Within DFT (r2SCAN), Ga on As's site next to Mg on Ga's site in zinc-blende GaAs (space group F-43m) (in its lowest form at each charge) is found to have a relaxation volume (charge 0) of 11.7 Å³, a slope of the formation energy with tensile biaxial strain in the (001) plane (charge 0, minimum over orientations) of -82 meV/%, a slope of the formation energy with tensile biaxial strain in the (001) plane (charge 0, maximum over orientations) of -50 meV/%, a slope of the formation energy with tensile strain under uniaxial stress along [110] (charge 0, minimum over orientations) of -89 meV/% and a slope of the formation energy with tensile strain under uniaxial stress along [110] (charge 0, maximum over orientations) of 9 meV/%.

Within DFT (r2SCAN), a defect pair of a Sb substitutional and a Ga substitutional (Sb_Si–Ga_Si) in Si-I (most favourable atomic arrangement for each defect charge) is found to have a relaxation volume (charge 0) of 14.2 Å³, a slope of the formation energy with tensile biaxial strain in the (001) plane (charge 0) of -109 meV/%, a slope of the formation energy with tensile strain under uniaxial stress along [110] (charge 0, minimum over orientations) of -53 meV/% and a slope of the formation energy with tensile strain under uniaxial stress along [110] (charge 0, maximum over orientations) of -49 meV/%.

P in an interstitial position (P_i) in sinoite (Si2N2O) (in the most stable geometry along its diffusion pathway) was studied in DFT (r2SCAN) (remark: not checked against measurements), where its relaxation volume (charge +1, Fermi level at the valence band top) equals 5.8 Å³ and its relaxation volume (charge +1, Fermi level at the conduction band bottom) equals 16.4 Å³.

Be on Si's site next to Sc on Si's site in 4H-SiC (space group P63mc) (in its lowest form at each charge) was studied in hybrid DFT (HSE06) (remark: not checked against measurements), where its relaxation volume (charge 0) equals 6.8 Å³, its slope of the formation energy with tensile biaxial strain in the (001) plane (charge 0) equals -154 meV/%, its slope of the formation energy with tensile strain under uniaxial stress along [100] (charge 0, minimum over orientations) equals -134 meV/% and its slope of the formation energy with tensile strain under uniaxial stress along [100] (charge 0, maximum over orientations) equals 79 meV/%.

Within DFT (r2SCAN), a defect pair of a Ga substitutional and a Bi substitutional (Ga_Ge–Bi_Ge) in diamond-cubic Ge (most favourable atomic arrangement for each defect charge) is found to have a relaxation volume (charge 0) of 16.6 Å³, a slope of the formation energy with tensile biaxial strain in the (001) plane (charge 0) of -97 meV/% and a slope of the formation energy with tensile strain under uniaxial stress along [110] (charge 0) of -47 meV/%.

A defect pair of F substituting for O and F substituting for O (F_O–F_O) in θ-Al2O3 (most favourable atomic arrangement for each defect charge) was studied in hybrid DFT (HSE06) (remark: the pair may not be bound; not checked against measurements), where its relaxation volume (charge +2, Fermi level at the valence band top) equals 3.7 Å³, its relaxation volume (charge +2, Fermi level at the conduction band bottom) equals 18.3 Å³, its slope of the formation energy with tensile biaxial strain in the (001) plane (charge +2, Fermi level at the valence band top) equals -70 meV/% and its slope of the formation energy with tensile strain under uniaxial stress along [100] (charge +2, Fermi level at the valence band top) equals 16 meV/%.

Within hybrid DFT (HSE06), Na in an interstitial position (Na_i) in zincblende ZnS (in the most stable geometry along its diffusion pathway) (remark: not checked against measurements) is found to have a relaxation volume (charge +1, Fermi level at the valence band top) of 16.1 Å³ and a relaxation volume (charge +1, Fermi level at the conduction band bottom) of 26.2 Å³.

Within DD-r2SCAN, a defect pair of Si substituting for Ga and Mg substituting for Ga (Si_Ga–Mg_Ga) in wurtzite GaN (space group P63mc, No. 186) (most favourable atomic arrangement for each defect charge) (remark: not checked against measurements) is found to have a relaxation volume (charge 0) of -2.6 Å³, a slope of the formation energy with tensile biaxial strain in the (001) plane (charge 0) of 33 meV/%, a slope of the formation energy with tensile strain under uniaxial stress along [100] (charge 0, minimum over orientations) of 0 meV/% and a slope of the formation energy with tensile strain under uniaxial stress along [100] (charge 0, maximum over orientations) of 17 meV/%.